First-principles data

TaNbCl6Br2 (space group C2) by r2SCAN+D3(BJ) -> bulk modulus K 18 GPa
Mn2Zn5 (space group C2/c), (100) surface, 11.7 Å film by HISS (remark: not the ground state) -> work function φ 4.21 eV
NbRu3Al2 (space group P4/mmm, No. 123), neutral Al-site vacancy, 24-atom simulation cell, with respect to the elemental phases by HSE (remark: doubtful: it includes the strain energy of another functional's geometry) -> formation energy E_f 5.32 eV
Ga3AlSe4 (space group P3m1, No. 156) by r2SCAN0 -> calculated maximum gap around the Fermi energy 2.523 eV, calculated ε(lowest unoccupied) − ε(highest occupied) 2.523 eV
AgBi2F8 (space group C2/m), (110) surface, 7.0 Å film by LDA -> work function φ 7.05 eV
VPdS2 (space group P-6m2), neutral Pd vacancy, 36-atom cell by r²SCAN -> density of states N(E) averaged over approximately EF ± 0.4 eV 0.626 states/eV per atom
Zr2CoS4 (space group Cm, No. 8), P substituting for S (site 4 of 4), 12.5% P doping by PBEsol+DMFT -> maximum long-time d-shell magnetic moment in the paramagnetic phase 1.523 μ_B, largest instantaneous d-shell magnetic moment 1.827 μ_B
Ir4SbAs3Te4 (space group P1, No. 1) by MACE-MPA-0 (machine-learned potential) -> transverse wave speed cT in a polycrystalline solid 2.672 km s⁻¹, Debye temperature (elastic) 320.3 K